Calculations on rhombohedral LiYTe<sub>2</sub> [R3m, No. 160] with r2SCAN+D3(BJ) (remark: without LO-TO splitting) yield a top zone-centre optical mode of 289 cm-1.
With PBEsol, we obtain for trigonal Cd<sub>5</sub>ZnSe<sub>3</sub>Te<sub>3</sub> [P3m1, No. 156] (remark: without LO-TO splitting) a top zone-centre optical mode of 216 cm-1.
With PET-OMAD-S (machine-learned potential), we obtain for hexagonal Ru<sub>3</sub>Pd<sub>3</sub>Ge<sub>2</sub>Si [P-6, No. 174] (remark: without LO-TO splitting) a top zone-centre optical mode of 354 cm-1.
With LDA, we obtain for trigonal Pb<sub>2</sub>GeSe<sub>2</sub>Te [P3m1, No. 156] (in the Pb<sub>2</sub>SnSe<sub>2</sub>Te lattice) (remark: without LO-TO splitting) a top zone-centre optical mode of 160 cm-1.
Calculations on rhombohedral Sc<sub>2</sub>In<sub>2</sub>S [R-3m, No. 166] with PET-MAD-S 1.6 (machine-learned potential) (remark: without LO-TO splitting) yield a top zone-centre optical mode of 351 cm-1.
With PBEsol, we obtain for orthorhombic CuVO<sub>3</sub> [Cmcm, No. 63] (remark: without LO-TO splitting) a top zone-centre optical mode of 985 cm-1.
Calculations on monoclinic Ag<sub>2</sub>CuGaF<sub>6</sub> [C2/m, No. 12] with r2SCAN (remark: without LO-TO splitting) yield a top zone-centre optical mode of 577 cm-1.
With r2SCAN, we obtain for tetragonal NiAu<sub>2</sub>In [P4/mmm, No. 123] (remark: without LO-TO splitting) a top zone-centre optical mode of 171 cm-1.